Calculated properties

Task: estimate the DFT-HSE06 result for LaYCu2O4 (P-3m1).
Answer: atomic volume 16.7 Å³/atom

Task: estimate the DFT-PBEsol result for Ge2NiPd2Si (P-4m2).
Answer: atomic volume 14.5 Å³/atom